DFT results

DFT (PBE) predicts that SrRuO3 (space group C2/m) has a minimum distance from Ru to any other atom of 1.950 Å.